Cu4Ge2HI4Cl (P-3m1) was studied in HSE06+D3, where its calculated band gap Eg equals 1.4 eV.
A (110) slab of CuC2N3 (copper(I) dicyanamide) (No. 63) was studied in r2SCAN+rVV10, where its valence band maximum below the vacuum level equals 5.7 eV.
Within r2SCAN+rVV10, a NbTlI6(11-20) slab (No. 146) is found to have a surface energy σ of 0.2 J/m^2.
Within r2SCAN meta-GGA, La2Mn3Cu9P7 (P-6) (remark: the magnetic order is undecided) is found to have a largest local moment of 3.97 μB, a Js of 0.18 T, an unsigned degree of spin polarisation at EF of 5 % and an energetic preference for ferromagnetism over the lowest-lying alternative ordering of -140 meV per magnetic atom.
Within DFT (PBEsol), TiNbN (P4/mmm) is found to have a formation enthalpy of -1.2 eV per atom.
Within r2SCAN+rVV10, a Ga2O2NCl5(010) slab (No. 2) is found to have a surface energy σ of 0.1 J/m^2.
Within Boltzmann equation in r2SCAN+rVV10, rock-salt magnesium monosulfide (temperature: 300, grain: 20) is found to have a r2SCAN BTE lattice thermal conductivity at 300 K, averaged over x, y and z of 19.00 W/(m K), a lowest principal lattice thermal conductivity at 300 K from the phonon Boltzmann equation with r2SCAN force constants of 19.00 W/(m K), a κL,max/κL,min at 300 K (r2SCAN, BTE) of 1.00, an average phonon broadening relative to mode frequency at 300 K from the BTE with the r2SCAN functional of 1.21 %, a r2SCAN BTE coherent share of κ_lat at 300 K of 0.98 % and an orientationally averaged lattice contribution to the thermal conductivity for a crystallite size of 20 nm at 300 K (vdW-corrected r2SCAN) of 8.4 W/(m K).
Al3MgCu12S15Cl (No. 160) was studied in r2SCAN meta-GGA, where its formation enthalpy equals -0.6 eV per atom.
NbCa6O8 (No. 65) (gap: G0W0, wavelength: 589, thickness: 500) was studied in r2SCAN with independent particles and G0W0's gap, where its polarization anisotropy of the absorption onset equals 0.34 eV, its α at λ = 589 nm equals 0.31 per μm, its photovoltaic efficiency limit for an absorber thickness of 500 nm equals 5.1 % and its IPA optical dielectric constant equals 3.79.
Be4Si3S10 (No. 21) (bands: hse06, direction: fastest, kelvin: 300, field: 20, length: 50) was studied in ensemble Monte Carlo (on r2SCAN's valleys corrected by HSE06), where its MC-simulated electron mobility μn along the applied field equals 390 cm2/V·s.
CuO (I41/acd) was studied in r2SCAN+U with independent particles and r2SCAN+U's gap, at long wavelengths, where its Δn(ω→0) in the IPA equals 0.456 and its static refractive index in the independent-particle approximation equals 2.86. Measurements on CuO (tenorite, C2/c) find a size of the birefringence of 0.54 (single crystal) and a refractive index of 2.63 (at 589 nm).
Within r2SCAN meta-GGA, Sc6Fe16Ga7Sb (I4/mmm) is found to have an elastic shear modulus of 46 GPa and a modulus of elasticity in tension of 122 GPa.
Within r2SCAN+U, ScCo6Cu7O14 (No. 148) is found to have a volume of 10 Å³ per atom.
Within r2SCAN, at 300 K with vibrations, Al3HgNi2 (No. 166) is found to have a r2SCAN volume at 300 K including vibrational effects of 15.43 Å³ per atom.
NiGeO3 (No. 148) was studied in r2SCAN+U, where its formation enthalpy equals -1.7 eV per atom.
Within r2SCAN+rVV10, SrLiP (No. 194) is found to have a volume of 22 Å³ per atom.
Within r2SCAN+rVV10, CsSnCl3 (cesium trichlorostannate) (No. 33) is found to have a density of 3.54 g/cm3, an E_compound − E_competing phases of 13 meV/atom and an atomisation energy per atom of 3.35 eV per atom. Experiment gives CsSnCl3 (monoclinic, P21/c) a density of 3.46 g/cm³ (single crystal, X-ray density).
Within HSE06 hybrid DFT, CdMgBaAs2 (No. 129) (carriers: both) is found to have a minimum direct CB1–CB2 splitting near the CBM (HSE06, up to 5 eV) of 0.06 eV, a mh* in the lightest direction (HSE06) of 0.23 m0, a largest principal hole effective mass (HSE06) of 1.23 m0, an assured m*_DOS,h (HSE06) of 1.69 m0, a valence band complexity factor Nv*K* from HSE06 of 6.1 and an assured HSE06 complexity factor for holes of 6.1.
Within r2SCAN meta-GGA, Ir3Rh5O12 (No. 146) is found to have a net magnetization of 0.0 μB/atom.
SiC (carborundum) (No. 164) was studied in HSE06 with spin-orbit coupling where it matters, at 300 K, where its hole density-of-states effective mass (HSE06) equals 1.64 m0.
W4Ni3S8Br6 (No. 149) was studied in r2SCAN+rVV10 (remark: the magnetic order is undecided), where its net magnetization equals 0.3 μB/atom.
Within r2SCANh, CdK2SiTe4 (No. 121) is found to have a volume of 34 Å³ per atom.
Th5SnO12 (Pca21) was studied in the Wannier-Mott model (on r2SCAN's masses and permittivity) (remark: by the Wannier-Mott model), where its calculated Eb of the optical-gap exciton equals 0.34 eV.
Within r2SCAN meta-GGA, GaMg9O8 (No. 164) is found to have a formation enthalpy of -2.6 eV per atom.
Within r2SCAN+rVV10, a (210) slab of K3VO4 (tripotassium orthovanadate) (No. 62) is found to have a surface energy σ of 0.5 J/m^2.
Pd2B (No. 58) (spin-orbit: if heavy) was studied in r2SCAN with the coupling to phonons, where its γ (r2SCAN, with SOC correction if any) equals 2.51 mJ/(mol K²).
Within HSE06 hybrid DFT, CaMg2P2 (P-3m1) is found to have a calculated band gap Eg of 2.1 eV.
Within r2SCAN meta-GGA, BiSnPt2IrHf2ScSb (No. 44) is found to have a volume of 22 Å³ per atom.
Within r2SCAN meta-GGA, pyrite-type plumbic oxide is found to have a bulk modulus B0 of 161 GPa. Measurements on PbO2 (III) find a bulk modulus of 223 GPa.
Within HSE06 hybrid DFT, In4C6Te5 (No. 143) (remark: without spin-orbit coupling) is found to have a calculated band gap Eg of 0.1 eV.
cubic aluminum monophosphide (temperature: 300) was studied in r2SCAN+rVV10, where its κL along the highest-κ direction at 300 K (r2SCAN, BTE) equals 105.71 W/(m K), its average LTC at 300 K excluding isotope scattering, from r2SCAN Boltzmann transport calculations equals 105.71 W/(m K), its fractional four-phonon contribution to the inverse lifetime of heat-carrying phonons at 300 K from Boltzmann transport theory at the r2SCAN level equals 9.0 %, its phonon mean free path at 50% cumulative lattice thermal conductivity at 300 K (BTE, r2SCAN) equals 218.1 nm, its lattice thermal conductivity along the a axis at 300 K from the Boltzmann transport equation with r2SCAN equals 105.71 W/(m K) and its κ_lat,b (300 K, BTE, r2SCAN) equals 105.71 W/(m K). Experimentally, it has a thermal conductivity of 0.9 W/(cm K), or 90 W/(m K) (zincblende).
Within Boltzmann equation in PET-MAD, on a structure that the potential relaxed and DFT didn't, ZnSiN2 (zinc silicon nitride) (No. 122) (temperature: 300) is found to have a MLIP-BTE fraction of phonon thermal conductivity arising from intermode tunneling at 300 K of 0.42 %, a MLIP-BTE ratio of four-phonon to total scattering for heat-conducting modes at T = 300 K of 4.4 %, a phonon mean free path at which the normalized cumulative κL reaches 0.5 (BTE with an MLFF, T = 300 K) of 435.9 nm, a κ_lat (a axis, 300 K, MLIP-BTE) of 51.08 W/(m K), a κ_lat along the b axis at 300 K from the phonon Boltzmann equation with a machine-learned potential of 51.08 W/(m K) and a lattice thermal conductivity along [001] at 300 K obtained by solving the BTE with MLIP force constants of 51.88 W/(m K).